DFT results

Q: What does GGA-PBEsol give for Bi4SnSiO10 (space group Cm)?
A: The volume is 15 Å³/atom.